Calculated properties

We ran r²SCAN+U on Co2BeO4 in Fd-3m and found that its maximum phonon frequency ω_max at the Gamma point (no NAC) is 719 cm-1, its wavenumber of the most intense infrared absorption band is 633 cm-1, its strength of the most intense infrared absorption line normalised to the summed strength of all lines is 58 %, its IR intensity of the strongest mode is 2545 km/mol per formula unit and its total IR intensity per unit volume is 78.19 km/mol per Å³.

When TiAs in P6_3/mmc is calculated with r2SCAN, the room-temperature resistivity is 36.6 uOhm cm.

When LuSF in P4/nmm (temperature: 300) is calculated with Boltzmann equation in r²SCAN, the directionally averaged lattice contribution to the thermal conductivity at 300 K (DFT, r2SCAN) is 4.63 W m⁻¹ K⁻¹.

We ran r2SCAN on Ni4Be3Ge in Im-3m and found that its heat of formation is -0.34 eV per atom.

We ran r²SCAN+rVV10 on Au5Sr in P6/mmm and found that its heat of formation is -0.46 eV per atom.

When CdAc2Tl2Se5 in P3m1 is calculated with r2SCAN, the mass per unit volume is 6.79 g cm⁻³, the formation energy ΔE_cp relative to the most competing phases is 27 meV per atom and the atomization energy per atom is 3.95 eV per atom.

We ran r²SCAN, from the optical spectrum on NbTe4 in P4/mcc (wavelength: 633, thickness: 10) and found that its intraband plasma energy ħω_p is 2.31 eV.

We ran HSE06 on LiH in Fm-3m and found that its computed bandgap is 3.99 eV.

When MnAs2 in Pnnm is calculated with phonons alone in PBEsol, with the spins held in order, at 300 K, the intrinsic (phonon-limited) resistivity ρ at 300 K is 135.24 uOhm cm and the mean free path of conduction electrons at 300 K limited by lattice vibrations alone is 2.8 nm.

When CuTi2N in P6_3/mmc is calculated with r2SCAN, the heat of formation is -0.99 eV per atom.

We ran r2SCAN on ScSbO3 in Pnma (remark: without LO-TO splitting) and found that its maximum zone-center phonon frequency (no LO-TO splitting) is 590 cm-1.

When NaZnNb3O9 in Cc is calculated with at 0 K, r²SCAN, the largest linear electro-optic coefficient at constant strain is 34.98 pm/V, the clamped (n³r)_max is 400.5 pm/V and the largest clamped electro-optic figure of merit n³r/ε with ε along the field is 10.55 pm/V.

When CdZr in P4/mmm is calculated with PBEsol, the net magnetization is 0.00 μB per atom.

When FeBiO4 in Cmmm is calculated with r2SCAN, the heat of formation is -1.18 eV per atom.

We ran r2SCAN on CeSbN in P4/nmm and found that its ρ_ph(300 K) along the best-conducting direction (r2SCAN) is 13.23 uOhm cm, its r2SCAN electrical resistivity anisotropy ratio (max/min) is 34.17, its ρ_ph(77 K) from Ziman's formula with r2SCAN is 3.55 uOhm cm, its temperature coefficient of resistivity (TCR) due to electron-phonon scattering at 300 K, calculated with r2SCAN is 0.36 % per K, its Drude relaxation time at 300 K (r2SCAN) is 14.0 fs and its Drude plasma frequency calculated with r2SCAN is 4.23 eV.

We ran r²SCAN+rVV10 on NbICl4 in I4 and found that its computed bandgap is 2.62 eV.

We ran r2SCAN on SnKP in P3m1 and found that its mean atomic volume is 29.8 Å³ per atom.

We ran r²SCAN, of the electrons alone, at long wavelengths on IrGa3S3 in Cm and found that its double refraction is 0.083 and its refractive index (RI) is 3.110.

When SmLiS2 in R-3m is calculated with r²SCAN+rVV10, the mass per unit volume is 4.34 g cm⁻³ and the formation energy ΔE_cp relative to the most competing phases is -2 meV per atom.

When LiNa2BN2 in I4/mmm is calculated with HSE06, the heat of formation is -0.52 eV per atom.

We ran r2SCAN on chalcopyrite LiInTe2 in I-42d and found that its r2SCAN high-frequency relative permittivity is 6.39.

We ran HSE06 on MgTb6O6Cl8 in P-3m1 (remark: 4f levels left out) and found that its computed bandgap is 5.70 eV.

When Sn3Zr3Sc2B in P6_3/mcm is calculated with a learned potential, quasi-harmonic to first order, on a structure that the potential relaxed and DFT didn't, the coefficient of linear thermal expansion parallel to c at 300 K (machine learning force field) is 12.5 ppm/K.

We ran r²SCAN+rVV10 on Hg2SiSe4 in I-4 and found that its mass per unit volume is 6.84 g cm⁻³ and its atomization energy per atom is 2.81 eV per atom.